## Si (Fd-3m), B on Si's site at the 90° Shockley partial, Burgers vector 1/6⟨112⟩, line along ⟨110⟩, glide plane (111), core structure: glide set, with the double-period reconstruction, one defect per 15.4 Å of line
DFT-r2SCAN results
remark: this method missed its lab check
Eb to the dislocation (q = -1, Eb > 0 attractive): 0.40 eV

## GaAs (F-43m), S on As's site at the As core of the 90° Shockley partial, Burgers vector 1/6⟨112⟩, line along ⟨110⟩, glide plane (111), core structure: glide set, with the double-period reconstruction, one defect per 16.0 Å of line
dielectric-dependent r2SCAN hybrid on r2SCAN geometries results
remark: the same calculation in r2SCAN missed its lab check in Si; includes the potential of a charged line, which depends on the cell
segregation energy from the bulk (charge state +1) to the dislocation core (charge state -1), Fermi level at mid-gap, sign chosen so that positive means attraction: 0.82 eV

## SiC (P6_3mc), C vacancy at the C-core 30° Shockley partial in the basal plane, 4H polytype, Burgers vector 1/3⟨1-100⟩, line along ⟨11-20⟩, glide plane (0001), core structure: glide set, with its core atoms paired along the line, one defect per 12.3 Å of line
dielectric-dependent r2SCAN hybrid on r2SCAN geometries results
remark: the same calculation in r2SCAN missed its lab check in Si
segregation energy from the bulk (charge state +2) to the dislocation core (charge state 0), Fermi level at mid-gap, sign chosen so that positive means attraction: 3.62 eV

## Mo (Im-3m), substitutional Ru on the Mo site at the 1/2⟨111⟩ screw dislocation, b = 1/2⟨111⟩, line direction ⟨111⟩, defect spacing of 8.1 Å along the line
DFT-PBEsol results
remark: the same calculation in r2SCAN missed its lab check in other metals
segregation energy to the dislocation, sign chosen so that positive means attraction: 0.58 eV